Crystal  Space group  Case  Functional  Remark  Result
one O atom on a free-standing trigonal-prismatic (1H) WSe₂ monolayer with one missing Se in each face at the closest possible spacing  -  -  HSE06-D3(BJ) on r2SCAN+rVV10 geometries  r2SCAN+rVV10 missed the one such barrier measured; bonds of the sheet break open; partly strain, at r2SCAN+rVV10's lattice constant  energy of the penetration transition state with respect to the isolated atom -5.36 eV; ETS for penetration relative to ½ O₂ -2.68 eV; energy at the highest point of the path through the sheet, relative to an adatom on the pristine sheet -3.19 eV
gaseous C2F5Br  -  name: bromopentafluoroethane  G0W0@ωB97X-D3(BJ)//ωB97X-D3(BJ)  not checked against measurements  binding energy of occupied level 15 counted down from the HOMO, degenerate levels counted once 39.1 eV; binding energy of occupied level 17 counted down from the HOMO, degenerate levels counted once 40.9 eV
bare wurtzite ZnO(10-10)  -  Si atom (in Cl3Si; bonded to 3 Cl, and to O of the surface) of the adsorbed product of the step Si2Cl6 → SiCl3* + SiCl3* (SiCl3 = trichlorosilyl), coverage 0.75 per nm²  HSE06 ΔSCF on r2SCAN+rVV10 geometries  not checked against measurements; the product may have lower forms  chemical shift ΔEb of the silicon 2p3/2 binding energy relative to silicon bonded to 3 chlorine atoms and to silicon in Si₂Cl₆ vapour -0.53 eV
TaN(001)/a-Al₂O₃/TaN(001) stack with 4.8 extra O atoms per nm²  -  O atom (bonded to 3 Al at 1.80 to 1.82 Å; 5.2 Å from the defect's centre; 3.8 Å into the amorphous Al2O3 from the electrode's outer plane) at an O vacancy (2.0 Å into the amorphous Al2O3 from the electrode's outer plane) in a stack  PBEsol ΔSCF on r2SCAN geometries  atoms' shifts narrowly missed their lab check; one small model of the interface; the stack has a lower, rebuilt form; includes a wider rearrangement of the stack  O 1s chemical shift relative to the same atom in the absence of the defect 0.04 eV; O 1s binding-energy shift excluding final-state screening, vs. the same atom with no defect 0.06 eV; core-hole screening contribution to the O 1s shift with respect to the same atom in the absence of the defect -0.02 eV
amorphous GaZnO_x (Ga/Zn = 1/1)  -  O atom (bonded to 1 Ga and 2 Zn; 3.25 Å from the defect) at an O vacancy (charge +2; the missing O was bonded to 3 Ga; nearest metals Ga at 1.8 Å, Ga at 1.8 Å, Ga at 2.3 Å, Zn at 3.3 Å and Zn at 3.4 Å)  HSE06 on r2SCAN geometries  such values missed their lab check; a learned potential made the glass; includes a lasting rearrangement of the glass  C_Q(¹⁷O) 5.59 MHz
bimolecular gas-phase exchange SiF₄ + SiH(CH₃)₃ → SiHF₃ + SiF(CH₃)₃  -  -  PW6B95-D3(BJ)//ωB97X-D3(BJ)  not checked against measurements  298 K activation enthalpy for the singlet channel measured from the separated-reactant asymptote 133.9 kJ/mol
monoclinic ZrO2  P21/c  F on O's site next to interstitial F, charge +1, spin 1/2, on the O site with 3 Zr at a mean 2.09 Å, about C1 symmetry, nucleus: F with 1 O at 2.09 Å, 3 Zr at 2.18 to 2.63 Å and 1 F at 2.24 Å, part of the defect, 2.09 Å from the atom with the most spin  HSE06  -  site spin magnetisation (Voronoi-cell integration) 0.126 electrons; integrated s spin density inside the atomic PAW sphere 0.003 electrons; net p-electron spin within the atom's projector augmented-wave sphere 0.123 electrons
wurtzite AlN  P63mc  S on N's site next to a vacancy of Al, charge 0, spin 1, about Cs symmetry, nucleus: N with 4 Al at 1.89 to 1.90 Å, 2.9 Å from the atom with the most spin, mean of 2 alike, the lower in isotropic coupling's size of 2 such  DD-PBE0 on HSE06 geometries  -  ¹⁴N isotropic hyperfine coupling constant 1.71 MHz; nitrogen-14 anisotropic hyperfine parameter (A∥ − a)/2 0.91 MHz; ¹⁴N quadrupole coupling constant e²qQ/h -0.04 MHz; site spin magnetisation (Voronoi-cell integration) 0.030 electrons
amorphous mixed oxide of indium, gallium and zinc in the atomic proportions 2:3:1  -  Zn atom (bonded to 5 O; 3.39 Å from the defect) at an O vacancy (charge 0; the missing O was bonded to 3 In; nearest metals In at 1.8 Å, In at 2.0 Å, In at 2.5 Å, Zn at 3.4 Å and Ga at 3.5 Å)  r²SCAN  such values missed their lab check; a learned potential made the glass; the sign means little, as η is near 1  ⁶⁷Zn C_Q -12.1 MHz; EFG tensor asymmetry 0.92
thermal Ir ALD (CpIr(COD) + O₂) on Ir(100)  -  doses: 10 Pa for 2 s then 100 Pa for 10 s, with 5 s purges, cod: 1,5-cyclooctadiene  a mean-field microkinetic model on optB88-vdW//rev-vdW-DF2 (worse than guessing on published processes)  this model missed its lab check; the model has no sink for the precursor's carbon, so any that stays limits growth; no growth of Ir, with solid IrO2 favoured; that may be false, as this functional puts deposition too far uphill; not yet steady  net Ir atom uptake per ALD cycle at 100 °C 0.037 atoms/nm²
Pd₂Al₃  P-3m1, No. 164  isolated [2-1-10] nanowire with a diameter of 0.76 nm, made, 12 atoms/cell, cell formula Al₇Pd₅  r²SCAN  -  proportion of bulk bonds up to 3.08 Å long missing from the unrelaxed as-cut structure 33 %; fraction of undercoordinated atoms in the ideal bulk-cut structure 83 %
gallium monophosphide  -  Ga vacancy paired with S incorporated on the P sublattice, charge -1, spin 1/2, about Cs symmetry, nucleus: S with 3 Ga at 2.34 to 2.35 Å, part of the defect, 3.77 Å from the atom with the most spin  HSE06  -  ³³S nuclear quadrupole coupling constant 18.5 MHz; asymmetry parameter of the electric-field-gradient (EFG) tensor 0.05; site spin magnetisation (Voronoi-cell integration) 0.004 electrons; net p-electron spin within the atom's projector augmented-wave sphere 0.002 electrons
arsenic-doped InSb (F-43m) with a dopant concentration of 4.5×10²⁰ atoms/cm³ (3.12% of the antimony replaced)  -  ordered doping with neutral centers, lattice parameters constrained to undoped r2SCAN+rVV10 values, excluding spin-orbit coupling  TASK on r2SCAN geometries  the same calculation in HSE06 missed its lab check  theoretical Δ(EC − EV) on doping for the host-like band edges -0.062 eV
β-Si3N4  P63/m  interstitial C, charge -2  r²SCAN  -  on-site force constant of C along the softest direction 20.1 eV/Å²; C self-force constant in the principal direction of intermediate stiffness 35.0 eV/Å²; on-site force constant of C along the stiffest direction 38.9 eV/Å²
thermal ALD of TiSi₂ on Si/Ti-terminated C54-TiSi₂(131) (axes a < b < c) from TiI₄, then SiH₃Cl  -  doses: 10 Pa for 2 s then 100 Pa for 10 s, with 5 s purges  a mean-field microkinetic model on RPBE//rev-vdW-DF2 (worse than guessing on published processes)  this model missed its lab check; some by-products' volatility is assumed; saturation is unsure, as dense layers rebuild the surface  minimum temperature of the ALD window, scanned from 50 to 400 °C 275 °C
amorphous InGaO_x (In/Ga = 3/1)  -  14 non-hydroxyl O atoms (those within 4 Å of the defect) at interstitial H (charge +1; as a hydroxyl; nearest metals Ga at 2.5 Å, In at 2.5 Å, Ga at 2.7 Å, In at 2.7 Å and Ga at 3.0 Å)  r²SCAN  not checked against measurements; a learned potential made the glass; includes a lasting rearrangement of the glass; without the cell's charged background, about 0.2 eV higher per unit of positive charge  site-averaged initial-state O 1s CLBE shift relative to the same sites without the defect 0.04 eV
reaction AlH3(N(CH3)3)* → AlH3* + N(CH3)3* on Al/Sc-terminated Al3Sc(111) precovered with 3.0 (Cp) per nm²  -  periodic surface cell of 2.03 square nanometres  harmonic transition-state theory on rev-vdW-DF2  this method missed its lab check on clean surfaces' barriers; the surface itself rearranges; may include a further rebuilding of the surface; no saddle was found on the path; may be too fast, as any rise to the separated fragments isn't counted  decadic logarithm of the forward rate coefficient in s⁻¹ at 200 °C 7.9; decadic logarithm of the forward rate coefficient in s⁻¹ at 300 °C 9.0; decadic logarithm of the forward rate coefficient in s⁻¹ at 400 °C 9.8
gallium mononitride  -  interstitial Be paired with Mn incorporated on the Ga sublattice, charge +1, spin 5/2, about Cs symmetry, nucleus: Ga with 4 N at 1.88 to 2.03 Å and 1 Be at 2.27 Å, 3.6 Å from the atom with the most spin, mean of 2 alike  r2SCAN on HSE06 geometries  -  CQ(⁶⁹Ga) 37.5 MHz; site spin magnetisation (Voronoi-cell integration) 0.008 electrons
N diffusion along the coincidence interface of Rh(111) with N-terminated WC-type TaN(0001)  -  16:13 supercell match, relative rotation 13.9°, with the strain (1.5% and 1.5%) applied to TaN  PBEsol  the same calculation in r2SCAN missed its lab check; an idealized interface  segregation energy, E_seg, with respect to the most stable bulk site in Rh (negative for attraction) -0.07 eV
adsorbed Mo(CO)₆ on an isolated S-deficient MoS₂ monolayer, one out of every 16 upper-face S atoms being absent  -  molecular adsorption, coverage 0.72 nm⁻²  RPBE-D3//r2SCAN+rVV10  not checked against measurements; at best metastable, as a reacted form is lower in r2SCAN+rVV10  Ead (negative values indicate attraction to the surface) -0.50 eV
(101) surface of α-cristobalite SiO₂ with a single-silanol density of 4.9 nm⁻²  -  Bi atom (in C6H18BiClSbSi2; bonded to Cl and Sb, and to O of the surface) of the adsorbed product of the step O-BiCl2* + Sb(SiMe3)3 → O-BiCl(Sb(SiMe3)2)* + SiMe3Cl (earlier: BiCl3 binds at O-H and loses Cl as HCl), adsorbed at a surface density of 0.61 × 10¹⁴ per cm²  r2SCAN+rVV10  the product may have lower forms  bonded Bi–Cl distance 2.56 angstrom; bonded Bi–Sb distance 2.92 angstrom; Bi–O bond length to the surface 2.07 angstrom; height above the topmost non-hydrogen atom of the adsorbate-free surface 1.2 angstrom
first saddle point on the reaction path for Ge–O bond rupture by HCl in water-solvated Ge(OGeH₃)₂(OH)-OGeH₃ (cluster model for GeO₂)  -  3 further explicit waters, etchant at 1 mol/L, its parts already together, associative path; at this point: Ge-Cl forms and H transfer  B3LYP-D4/C-PCM  -  interatomic distance r(Ge-O) for the bond to the departing group 1.785 angstrom; modulus of the imaginary frequency ωi 371 cm-1; r(Ge–Cl, forming) 2.527 angstrom; angle between the forming bond and the leaving-group bond 89 degrees
otherwise H-terminated Si₀.₂₅Ge₀.₇₅(001)-(2×1)  -  band of the antisymmetric stretch of H bonded to B and Si (mixed with the symmetric stretch of H bonded to B and Si; one mode per cell) at the reacting site after the step B2H6(g) → BH3* + BH3(g) (at the two atoms of one dimer (bare Si and bare Si)), slab model with a cell area of 2.5 nm²  r2SCAN+rVV10  not checked against measurements; the product may have lower forms  IIR per cell (E ⊥ surface) 2.6 km/mol
bare GaAs(110)  -  surface As atom (bonded to H and 3 Ga; 0.4 Å below the adsorbate-free surface's top heavy atom) beside the adsorbed product of the step MeOH → OMe* + H* (MeOH dissociates at a bond to H), coverage 0.74 per nm²  HSE06 ΔSCF on r2SCAN+rVV10 geometries  its lab check passed, but had no case like this; the product may have lower forms  ΔEB(As 3d5/2) relative to the substrate line 0.64 eV
near-interface V_Si at the polar faces of 4H-SiC under nitrided SiO₂  -  0.6 Å into the 4H-SiC from interface 1, the Si face, (0001), of 4H-SiC against nitrided SiO2, at a site bonded to 3 C + 1 N, Fermi level at the VBM of 4H-SiC, against Si  HISS  one site in one model; not checked against measurements  formation energy, charge state -2 12.94 eV; formation energy, charge state -3 16.37 eV; formation energy, charge state -4 20.43 eV
amorphous GaZnO_x (Ga/Zn = 2/1)  -  Ga atom (with a share of the trapped electrons; neighbours O at 1.86, 1.88 and 1.90 Å; nearest metal Ga at 2.43 Å; 4.04 Å from the defect) at interstitial H (charge -1; as a hydroxyl; nearest metals Ga at 2.5 Å, Ga at 2.5 Å, Ga at 2.6 Å, Ga at 3.0 Å and Ga at 3.1 Å)  HSE06 on r2SCAN geometries  such values missed their lab check; a learned potential made the glass; metals trap two of the electrons; includes a lasting rearrangement of the glass  ⁷¹Ga quadrupolar coupling constant C_Q 16.4 MHz; EFG tensor asymmetry 0.38
amorphous InZnO_x (In/Zn = 5/1)  -  O atom (neighbours Zn at 2.03 Å (which has 4 O), In at 2.15 Å (6 O), In at 2.15 Å (6 O), In at 2.39 Å (6 O)), quenched, defect-free, sample ID 4  r2SCAN ΔSCF  not checked against measurements; a learned potential made the glass  core-electron binding energy shift ΔCEBE of O 1s from the O mean in the defect-free film -0.19 eV
bare cubic TaN(100), distorted  -  reaction BH3 → BH2* + H* (dissociative adsorption), 1.54 nm² simulation cell  r2SCAN+rVV10  a structure isn't fully relaxed; its electronic state is in doubt; the ideal slab's distortion is peculiar to this cell  difference in zero-point energy between the product and the separated reactants (product minus reactants) 0.09 eV
sapphire (aluminum(III) oxide)  -  Y incorporated on the Al sublattice paired with Mg incorporated on the Al sublattice, spin-3/2 center with charge +2 and roughly C1 symmetry  PBEsol on HSE06 geometries  -  integrated spin density summed over all Al sites -0.03 electrons; integrated spin density summed over all Mg sites 0.00 electrons; integrated spin density summed over all O sites 3.00 electrons; integrated spin density summed over all Y sites 0.02 electrons
unsupported 6-cation-layer ZrO₂ (101) slab cleaved from the tetragonal P42/nmc phase  -  Nb/N codoped, 1 Nb for Zr and 1 N for O per 45 Å² cell, cation layer 2, clean, hkl relative to a 3.6 Å × 3.6 Å × 5.2 Å cell  r2SCAN+rVV10  not checked against measurements  Nb substitution energy, monoclinic NbON consumed and monoclinic ZrO₂ produced 0.469 eV per Nb; change in vacuum-level offset upon doping (face nearer the dopants minus far face) -0.01 eV
Zr-site co-substituted SrZrO₃ perovskite (1 Y + 1 Nb, 8-f.u. cell)  -  most stable configuration found, cell and ions fully relaxed, P-1 symmetry  r2SCAN+rVV10  not checked against measurements  mean strontium–ligand distance 2.663 angstrom; shortest Sr bond length 2.443 angstrom; effective coordination number of Sr 7.6; largest deviation of Sr from its ideal lattice site 0.23 angstrom; mean zirconium–ligand distance 2.098 angstrom; shortest Zr bond length 2.047 angstrom
columbium carbide  Fm-3m, No. 225  (111) facet, stepped cleavage, slab 15.5 Å thick, in-plane lattice vectors of 6.34 and 6.34 Å at 60° to each other, carbon atom 0.32 Å deeper than the top atom of one face  r²SCAN  r2SCAN probably overstates the clean faces' magnetism; may depend on the slab's thickness  Bader partial charge QB (min. of 2 distinct values) -0.49 e; net Bader charge, the higher of its 2 different values -0.40 e; smaller of the 2 distinct shortest C–C distances 1.318 angstrom; shortest C-C distance, higher of its 2 distinct values 1.328 angstrom